## amorphous Si3N4 with surface densities of 4.3 NH2 and 4.3 NH per nm², reaction [C5H7O2]* + RuO4 → [C5H7O2]O2RuO2* at a full inhibitor layer of acetylacetone (enol) (bound by Hacac + NH2* → C5H7O2* + NH3; 3.4 per nm²), 1.16 nm² periodic slab, gas held at 10 Pa
transition-state theory on HSE06-D3(BJ)//r2SCAN+rVV10 results
remark: not checked against measurements; its edge-sharing tetrahedra may be unusually reactive; one patch of a glass that a learned potential made; the product can fall back, so it assumes a further step that takes 1 s; the slab has a lower form; with estimated vibrations
log10(net TOF / s⁻¹) at 150 °C, without competing reactions: 2.6
log10(net TOF / s⁻¹) at 250 °C, without competing reactions: 2.2
log10(net TOF / s⁻¹) at 350 °C, without competing reactions: 1.9

## a-ZrO2 on a-Al2O3, O atom (bonded to 4 Al at 1.80 to 2.04 Å; 4.4 Å from the defect's centre; 4.1 Å into the amorphous Al2O3 from the interface) at an O vacancy (charge +2; 3.1 Å into the amorphous Al2O3 from the interface) in a stack
HSE06 ΔSCF results
remark: atoms' shifts narrowly missed their lab check; one small model of the interface; includes a wider rearrangement of the stack; atoms move off their sites; the defect has rebonded away from its first site; includes this model's interface dipole; not converged with the cell's size
EB − ⟨EB⟩ for O 1s (average taken inside the amorphous ZrO2 without the defect): 2.18 eV

## a-InZnO (In:Zn = 2:1), O atom (bonded to 3 In and 1 Zn; 3.28 Å from the defect) at an O vacancy (charge 0; the missing O was bonded to 3 In and 1 Zn; nearest metals In at 1.7 Å, Zn at 1.8 Å, In at 2.2 Å, In at 3.0 Å and In at 3.3 Å)
LAK on r2SCAN geometries results
remark: such values missed their lab check; a learned potential made the glass; it may ionize in a larger cell
¹⁷O quadrupole coupling C_Q (eQV_zz/h): -2.47 MHz

## dissociation of gaseous Ni(CO)(N2) into Ni(CO) and N2
ωB97M-V//ωB97X-D3(BJ) results
remark: not checked against measurements
bond cleavage energy at 0 K: 1.02 eV